Simulation summary

At the r2SCAN level, triclinic Al1 O3 Ru1 (No. 2) (no spin) shows a computed minimum direct band gap of 0.34 eV.
According to r2SCAN+DMFT at 600 K with a fixed double counting, YCoIn2 (Pmma) (double counting: fixed, bands: r2scan, kelvin: 600) has a share of the density of states projected onto magnetic ions at the poorer gap edge in dynamical mean-field theory (0 if there is no gap or a wide band sets it) of 0.00 %.
At the r2SCAN level, tetragonal Al2 Fe1 Rh1 (No. 123) shows a computed band gap of 0.00 eV.
At the r2SCAN level, cubic Al1 Fe2 Pa1 (No. 225) shows a largest atomic magnetic moment of 2.48 μ_B, a magnetization of 0.71 T, a magnitude of the spin polarization at the Fermi level of 26 % and a ferromagnetic stabilization energy relative to the lowest competing magnetic order of 27 meV per magnetic atom.
According to HSE06, chalcopyrite ZnGeSb2 (No. 122) has a computed band gap of 0.59 eV.
At the r2SCAN+rVV10 level, orthorhombic In2 Se5 Si1 (No. 58) shows a mean atomic volume of 28.7 Å³/atom.
At the r2SCAN level, orthorhombic Co1 S5 Sb2 Sr1 (No. 19) shows a crystallographic density Dx of 4.39 g/cm³, a decomposition energy ΔEd (compound minus competing phases) of 73 meV/atom and a cohesion energy of 3.72 eV atom⁻¹.
At the r2SCAN level, orthorhombic Ca2 O5 Ru1 (No. 33) shows a formation energy from the elements of -2.15 eV atom⁻¹.